Computed values

| Crystal | System | Theory | Remark | Result |
|---|---|---|---|---|
| a-GaZnO (Ga:Zn = 1:1) | O atom (bonded to 2 Ga and 2 Zn; 3.57 Å from the defect) at an O vacancy holding two H (charge +2; as one H on metal and a hydroxyl; the missing O was bonded to 2 Ga and 1 Zn; nearest metals Ga at 1.5 Å, Zn at 2.4 Å, Ga at 2.5 Å, Zn at 3.1 Å and Zn at 3.3 Å) | LAK on r2SCAN geometries | such values missed their lab check; a learned potential made the glass | ¹⁷O quadrupolar coupling constant C_Q 2.27 MHz |
| a-InGaO (In:Ga = 1:5) | O atom (neighbours Ga at 1.87 Å (which has 4 O), Ga at 1.97 Å (4 O), In at 2.27 Å (5 O), In at 2.47 Å (6 O); 1.48 Å from the defect) at an O vacancy (charge +2; the missing O was bonded to 3 Ga; nearest metals Ga at 1.6 Å, Ga at 2.0 Å, Ga at 2.1 Å, In at 2.9 Å and Ga at 3.6 Å) | HSE06 on r2SCAN geometries | such values missed their lab check; a learned potential made the glass | ¹⁷O quadrupolar coupling constant C_Q 4.87 MHz; asymmetry parameter η of the electric field gradient tensor 0.55 |
| amorphous Ga2O3 (a-Ga2O3) | O atom (bonded to 3 Ga; 2.51 Å from the defect) at an O vacancy (charge 0; the missing O was bonded to 3 Ga; nearest metals Ga at 1.4 Å, Ga at 1.5 Å, Ga at 2.8 Å, Ga at 3.2 Å and Ga at 3.3 Å) | LAK on r2SCAN geometries | such values missed their lab check; a learned potential made the glass | ¹⁷O quadrupolar coupling constant C_Q 5.33 MHz |
| amorphous phase of In-Ga-Zn-O with 1:3:2 cation stoichiometry | O atom (bonded to 1 In, 1 Ga and 1 Zn at 1.88 to 2.21 Å), quenched sample no. 6, free of defects | r2SCAN | such values missed their lab check; a learned potential made the glass | ¹⁷O quadrupolar coupling constant C_Q -3.63 MHz; asymmetry parameter η of the electric field gradient tensor 0.42 |
| a-InZnO (In:Zn = 1:2) | O atom (bonded to 2 In and 1 Zn; to 3 In and 1 Zn without the defect; 3.19 Å from the defect) at an O vacancy holding one H (charge -1; as H on metal; the missing O was bonded to 4 Zn; nearest metals Zn at 1.6 Å, Zn at 1.6 Å, Zn at 1.8 Å, Zn at 2.1 Å and Zn at 3.3 Å) | HSE06 on r2SCAN geometries | such values missed their lab check; a learned potential made the glass; it may ionize in a larger cell; metals trap two of the electrons, and in HSE06 such forms are almost never as stable as charge +1 | ¹⁷O quadrupolar coupling constant C_Q 2.96 MHz |
| amorphous Ga-Zn oxide (Ga:Zn = 5:1) | O atom (bonded to 3 Ga; 3.25 Å from the defect) at an O vacancy with one H 3.9 Å away (charge -1; as H on metal; the missing O was bonded to 2 Ga and 2 Zn; the metals nearest to the vacant site are Ga at 1.4 Å, Ga at 1.7 Å, Ga at 2.1 Å, Ga at 3.0 Å and Ga at 3.6 Å) | r2SCAN | such values missed their lab check; a learned potential made the glass; metals trap two of the electrons; the sign means little, as η is near 1 | ¹⁷O quadrupolar coupling constant C_Q -4.25 MHz; asymmetry parameter η of the electric field gradient tensor 0.90 |
| amorphous phase of In-Ga-Zn-O with 2:3:1 cation stoichiometry | O atom (bonded to 3 In; 2.80 Å from the defect) at interstitial H (charge -1; as a hydroxyl; nearest metals Zn at 2.3 Å, Zn at 2.4 Å, In at 2.6 Å, Ga at 2.6 Å and Ga at 2.7 Å) | HSE06 on r2SCAN geometries | such values missed their lab check; a learned potential made the glass; metals trap two of the electrons, and in HSE06 such forms are almost never as stable as charge +1; includes a lasting rearrangement of the glass | ¹⁷O quadrupolar coupling constant C_Q 5.11 MHz |
| a-InZnO (In:Zn = 5:1) | O atom (bonded to 3 In and 1 Zn; 2.58 Å from the defect) at interstitial H (charge +1; as a hydroxyl; nearest metals In at 2.4 Å, In at 2.6 Å, Zn at 2.8 Å, In at 2.8 Å and In at 2.8 Å) | LAK on r2SCAN geometries | such values missed their lab check; a learned potential made the glass | ¹⁷O quadrupolar coupling constant C_Q 2.80 MHz |
| amorphous In-Ga oxide (In:Ga = 1:2) | O atom (neighbours Ga at 1.86 Å (which has 4 O), Ga at 1.87 Å (5 O), Ga at 1.91 Å (4 O); 3.06 Å from the defect) at an O vacancy (charge +2; the missing O was bonded to 2 Ga; nearest metals Ga at 1.9 Å, Ga at 2.7 Å, Ga at 2.8 Å, In at 2.8 Å and Ga at 3.1 Å) | LAK on r2SCAN geometries | such values missed their lab check; a learned potential made the glass | ¹⁷O quadrupolar coupling constant C_Q 4.29 MHz; asymmetry parameter η of the electric field gradient tensor 0.34 |
| amorphous phase of In-Ga-Zn-O with 3:2:1 cation stoichiometry | O atom (neighbours In at 2.07 Å (which has 6 O), In at 2.16 Å (6 O), In at 2.18 Å (6 O); 2.43 Å from the defect) at an O vacancy holding one H (charge -1; as H on metal; the missing O was bonded to 2 In and 1 Ga; nearest metals Ga at 1.7 Å, In at 1.8 Å, In at 2.2 Å, Ga at 3.1 Å and Ga at 3.4 Å) | HSE06 on r2SCAN geometries | such values missed their lab check; a learned potential made the glass; it may ionize in a larger cell; metals trap two of the electrons, and in HSE06 such forms are almost never as stable as charge +1 | ¹⁷O quadrupolar coupling constant C_Q 5.12 MHz; asymmetry parameter η of the electric field gradient tensor 0.09 |
| amorphous In-Ga-Zn oxide (In:Ga:Zn = 1:4:1) | O atom (bonded to 3 Ga; 2.66 Å from the defect) at interstitial H (charge -1; as a hydroxyl; nearest metals Ga at 2.4 Å, Zn at 2.4 Å, Ga at 2.5 Å, Ga at 2.5 Å and In at 2.8 Å) | r2SCAN | such values missed their lab check; a learned potential made the glass; metals trap two of the electrons, and in HSE06 such forms are almost never as stable as charge +1 | ¹⁷O quadrupolar coupling constant C_Q 6.05 MHz; asymmetry parameter η of the electric field gradient tensor 0.30 |
| a-InGaO (In:Ga = 3:1) | O atom (bonded to 4 In; 2.95 Å from the defect) at an O vacancy (charge +2; the missing O was bonded to 4 In; nearest metals In at 2.1 Å, In at 2.2 Å, In at 2.4 Å, In at 2.6 Å and In at 3.5 Å) | r2SCAN | such values missed their lab check; a learned potential made the glass; the structure isn't a minimum in HSE06 | ¹⁷O quadrupolar coupling constant C_Q 1.43 MHz; asymmetry parameter η of the electric field gradient tensor 0.67 |
| amorphous phase of In-Ga-Zn-O with 2:1:3 cation stoichiometry | O atom (bonded to 2 In, 1 Ga and 1 Zn; 3.83 Å from the defect) at interstitial H (charge -1; as a hydroxyl; nearest metals Ga at 2.3 Å, In at 2.7 Å, Zn at 2.7 Å, In at 2.9 Å and In at 3.0 Å) | r2SCAN | such values missed their lab check; a learned potential made the glass; the structure isn't a minimum in HSE06; it may ionize in a larger cell; metals trap two of the electrons, and in HSE06 such forms are almost never as stable as charge +1 | ¹⁷O quadrupolar coupling constant C_Q -2.34 MHz; asymmetry parameter η of the electric field gradient tensor 0.86 |
| a-GaZnO (Ga:Zn = 1:5) | O atom (bonded to 3 Zn; to 1 Ga and 3 Zn without the defect; 1.56 Å from the defect) at interstitial H (charge +1; as a hydroxyl; nearest metals Zn at 2.4 Å, Zn at 2.5 Å, Zn at 2.5 Å, Zn at 2.6 Å and Zn at 2.8 Å) | LAK on r2SCAN geometries | such values missed their lab check; a learned potential made the glass; includes a lasting rearrangement of the glass | ¹⁷O quadrupolar coupling constant C_Q 3.31 MHz |
| a-InGaZnO4 (cooling rate 3 K/ps) | O atom (bonded to 3 In and 1 Zn; 3.27 Å from the defect) at an O vacancy holding one H (charge -1; as H on metal; the missing O was bonded to 1 In, 1 Ga and 1 Zn; nearest metals Zn at 1.7 Å, In at 2.0 Å, Ga at 2.6 Å, Ga at 3.4 Å and Ga at 3.6 Å) | LAK on r2SCAN geometries | such values missed their lab check; a learned potential made the glass; metals trap two of the electrons, and in HSE06 such forms are almost never as stable as charge +1 | ¹⁷O quadrupolar coupling constant C_Q 2.39 MHz |
| a-InZnO (In:Zn = 2:1) | O atom (bonded to 4 In; 3.71 Å from the defect) at an O vacancy holding one H (charge +1; as H on metal; the missing O was bonded to 2 In and 2 Zn; nearest metals Zn at 1.8 Å, Zn at 2.0 Å, In at 2.1 Å, In at 3.0 Å and In at 3.7 Å) | r2SCAN | such values missed their lab check; a learned potential made the glass; includes a lasting rearrangement of the glass | ¹⁷O quadrupolar coupling constant C_Q 3.16 MHz; asymmetry parameter η of the electric field gradient tensor 0.34 |